First-principles data

| formula | case | theory | remark | result |
|---|---|---|---|---|
| the reaction Al(CH3)2ClI* + Cu* → Al(CH3)ClI* + Cu(CH3)* on Al-terminated θ-CuAl2(001) | - | RPBE//rev-vdW-DF2 | this method puts whole depositions too far uphill; the surface itself rearranges | reaction energy relative to isolated adsorbed species, without coadsorbate interactions -0.25 eV |
| clean (110) face of InP | reaction Te (adatom) + P (top layer) → Te (top layer) + P (adatom) (an adatom's exchange into the top layer), 1.47 nm² surface cell | rev-vdW-DF2//r²SCAN+rVV10 | not checked against measurements | reaction energy, E(products) − E(reactants) 0.57 eV; reaction energy to the product, at the best site found 0.47 eV |
| bare Cu(111) | reaction HfCl4 → HfCl3* + Cl* at a full inhibitor layer of hexanethiol (bound by HexSH → C6H13S* + ½ H2; 6.1 per nm²), 1.48 nm² cell | optB88-vdW//r²SCAN+rVV10 | not checked against measurements; a product has no bond to the surface, and might desorb; includes a rearrangement of the surface; the inhibitors move aside, over an unknown barrier | energy change of reaction from isolated reactants to adsorbed products 0.49 eV |
| Ru (0001), bare | reaction [C4H9S]* + Hf(NO3)4 → NO3* + [C4H9S]Hf(NO3)3 at a full inhibitor layer of butanethiol (bound by BuSH → C4H9S* + ½ H2; 5.7 per nm²), less one molecule per cell,, 1.57 nm² supercell | optB88-vdW//r²SCAN+rVV10 | not checked against measurements | reaction energy from the separated reactants to the separated products 1.83 eV |
| CH3CH2CH2C(ads) → CH3CH2CHC(ads) + H(ads) on hexagonal MoSi2(10-11) (Si termination) | - | r²SCAN+rVV10//rev-vdW-DF2 | not checked against measurements | reaction energy relative to isolated adsorbed species, without coadsorbate interactions -0.27 eV |
| reaction NH3* + I* → NH2* + HI* on the Co/Si-terminated CoSi(100) surface | - | optB88-vdW//rev-vdW-DF2 | not checked against measurements | reaction energy relative to isolated adsorbed species, without coadsorbate interactions 1.10 eV |
| the reaction MoCl4* + Zn* → MoCl3* + ZnCl* on Mo(110) | - | RPBE//rev-vdW-DF2 | this method puts whole depositions too far uphill | reaction energy relative to isolated adsorbed species, without coadsorbate interactions 0.55 eV |
| reaction Ru(Me-amd)* + H* → Ru* + HMe-amd* on Al-terminated RuAl(100) | HMe-amd: N,N'-dimethylacetamidine, Me-amd: N,N'-dimethylacetamidinate | r²SCAN+rVV10//rev-vdW-DF2 | this method puts whole depositions too far uphill | reaction energy relative to isolated adsorbed species, without coadsorbate interactions 0.00 eV |
| otherwise clean germanium(001)-2×1 with one antimony atom bonded to the first atom as its dimer partner | reaction Cl* + H* → HCl(g) (recombinative desorption) at neighbouring atoms of two dimers in one row (Ge-Cl and Ge-H), 2.56 nm² surface cell | HSE06-D3(BJ)//r²SCAN+rVV10 | not checked against measurements | energy change of reaction, final state = separated products 2.01 eV |
| hydroxylated monoclinic ZrO2(-111) with 4.5 bridging OH nm⁻² | reaction Ru(tmm)(CO)3 → Ru(tmm)(CO)2* + CO (Ru(tmm)(CO)3 = tricarbonyl(trimethylenemethane)ruthenium) at a full inhibitor layer of butanethiol (bound by BuSH + OH* → C4H9S* + H2O; 3.0 per nm²), less one molecule per cell,, 1.33 nm² supercell | optB88-vdW//r²SCAN+rVV10 | not checked against measurements; other bonds change too | energy change of reaction from isolated reactants to adsorbed products 0.08 eV; reaction energy from the separated reactants to the separated products 0.50 eV |
| amorphous Al2O3 film surface with an areal OH density of 7.2/nm² | reaction O-H* + Mo(PhEt)2 → O-Mo(PhEt)(PhEt·H)* (Mo(PhEt)2 = bis(ethylbenzene)molybdenum) at a full inhibitor layer of acetic acid (bound by AcOH + OH* → C2H3O2* + H2O; 5.4 per nm²), 1.11 nm² supercell | rev-vdW-DF2//r²SCAN+rVV10 | not checked against measurements; a spectator ligand has slipped on or left its metal; one patch of a glass that a learned potential made; the reference layer relaxed to a lower form; the slab has a lower form | energy change of reaction from isolated reactants to adsorbed products 2.60 eV |
| bare W(110) | reaction HfCl4 → HfCl4* (between the inhibitors) at a full inhibitor layer of butyl(dimethylamino)dimethylsilane (bound by SiMe2(nBu)(NMe2) → SiC8H20N* + ½ H2; 2.0 per nm²), less one molecule per cell,, 1.48 nm² cell | rev-vdW-DF2//r²SCAN+rVV10 | not checked against measurements | energy change of reaction from isolated reactants to adsorbed products -2.49 eV |